Simulation summary

The point defect V(O) in Sr2ZnO3 [Pnma, orthorhombic] (Wyck. 4c, x/a = 0.17, y/b = 0.25, z/c = 0.77) was studied in DD-RSH-CAM (remark: further charges may be stable), where its charge-state transition level (2+/+) referenced to the VBM equals 3.62 eV, its charge-state transition level (2+/+) under the CBM equals 2.16 eV, its charge-state transition level (+/0) referenced to the VBM equals 4.12 eV and its charge-state transition level (+/0) under the CBM equals 1.66 eV.

The point defect H(i) in kiddcreekite Cu6SnWS8 was studied in r²SCAN with HSE06 band edges, where its charge-state transition level (+/-) referenced to the VBM equals 1.23 eV and its charge-state transition level (+/-) under the CBM equals 0.38 eV.

The V(Hf)–Sn(Hf) complex in baddeleyite-type HfO2 was studied in r2SCAN (remark: the host may rearrange around Sn_Hf–v_Hf(-2); Sn_Hf–v_Hf(-4) may not be converged; Sn_Hf–v_Hf can rearrange into a lower defect), where its charge-state transition level (2-/4-) referenced to the VBM equals 1.31 eV.

The point defect Ga(Ta) in B-Ta2O5 was studied in r²SCAN with HSE06 band edges (remark: further charges may be stable), where its charge-state transition level (0/-) referenced to the VBM equals 0.85 eV, its charge-state transition level (0/-) under the CBM equals 3.84 eV, its charge-state transition level (-/2-) referenced to the VBM equals 1.23 eV and its charge-state transition level (-/2-) under the CBM equals 3.46 eV.

The point defect Sb(Se) in Ag3SbSe4 [Pmn21, orthorhombic] was studied in HSE06, where its charge-state transition level (+/-) referenced to the VBM equals 0.29 eV and its charge-state transition level (+/-) under the CBM equals 0.58 eV.

The F(O)–C(Al) complex in alpha-Al2O3 was studied in HSE06 (remark: C_Al–F_O can rearrange into a lower defect), where its charge-state transition level (3+/2+) referenced to the VBM equals 0.23 eV, its charge-state transition level (3+/2+) under the CBM equals 7.87 eV, its charge-state transition level (2+/+) referenced to the VBM equals 4.38 eV, its charge-state transition level (2+/+) under the CBM equals 3.73 eV, its charge-state transition level (+/0) referenced to the VBM equals 4.72 eV and its charge-state transition level (+/0) under the CBM equals 3.38 eV.

The point defect Sr(Ag) in AgBiSCl2 [Cmcm, orthorhombic] was studied in r²SCAN with HSE06 band edges, where its charge-state transition level (+/0) referenced to the VBM equals 1.96 eV and its charge-state transition level (+/0) under the CBM equals 0.00 eV.

Within DD-RSH-CAM, the point defect V(Se) in Cd4BeSe5 [I-4, tetragonal] (Wyck. 2c, x/a = 0, y/b = 0.5, z/c = 0.25) is found to have a charge-state transition level (2+/0) referenced to the VBM of 1.46 eV and a charge-state transition level (2+/0) under the CBM of 0.99 eV.

Within DD-RSH-CAM, interstitial S in YPS4 [I41/acd] is found to have a charge-state transition level (2+/0) referenced to the VBM of 1.20 eV, a charge-state transition level (2+/0) under the CBM of 2.55 eV, a charge-state transition level (0/2-) referenced to the VBM of 2.91 eV and a charge-state transition level (0/2-) under the CBM of 0.84 eV.

The point defect Pb(Bi) in BiScTe3 [R3m, rhombohedral] was studied in HSE06, where its charge-state transition level (0/-) referenced to the VBM equals 0.00 eV and its charge-state transition level (0/-) under the CBM equals 1.29 eV.

The point defect Si(Sb) in antimonselite (Sb2Se3) (Wyck. 4c, x/a = 0.36, y/b = 0.25, z/c = 0.96) was studied in DD-RSH-CAM, where its charge-state transition level (+/-) referenced to the VBM equals 1.07 eV and its charge-state transition level (+/-) under the CBM equals 0.31 eV.

Within r2SCAN, the V(O)–Zr(Sc) complex in cubic Sc2O3 [Ia-3, cubic] is found to have a charge-state transition level (3+/2+) referenced to the VBM of 2.23 eV, a charge-state transition level (2+/+) referenced to the VBM of 2.95 eV, a charge-state transition level (+/0) referenced to the VBM of 4.03 eV, a charge-state transition level (0/-) referenced to the VBM of 4.43 eV and a charge-state transition level (-/2-) referenced to the VBM of 4.72 eV.

Within r²SCAN with HSE06 band edges, Sr on C's site in 4H-SiC [P63mc] (site 2a at 0 0 0.19) (remark: further charges may be stable) is found to have a charge-state transition level (4+/3+) referenced to the VBM of 0.61 eV, a charge-state transition level (4+/3+) under the CBM of 2.54 eV, a charge-state transition level (3+/2+) referenced to the VBM of 1.64 eV, a charge-state transition level (3+/2+) under the CBM of 1.50 eV, a charge-state transition level (2+/+) referenced to the VBM of 2.02 eV and a charge-state transition level (2+/+) under the CBM of 1.12 eV.

The N(O)–Li(Zn) complex in InGaZnO4 [P2/m, monoclinic] (chemically ordered alloy) was studied in r2SCAN (remark: the host may rearrange around Li_Zn–N_O(+6); Li_Zn–N_O(+6) may not be converged; Li_Zn–N_O(+4) has rearranged away from the named sites; Li_Zn–N_O(+4) may not be converged), where its charge-state transition level (6+/4+) referenced to the VBM equals -0.76 eV.

The point defect Cl(O) in NaZnPO4 [P21/c, monoclinic] (Wyck. 4e, frac. coords [0.31, 0.64, 0.09]) was studied in r²SCAN with HSE06 band edges, where its charge-state transition level (+/-) referenced to the VBM equals 3.70 eV and its charge-state transition level (+/-) under the CBM equals 2.17 eV.

The point defect H(i) in Sr3GaN3 [P63/m, hexagonal] was studied in HSE06, where its charge-state transition level (+/0) referenced to the VBM equals 1.41 eV and its charge-state transition level (+/0) under the CBM equals 0.02 eV.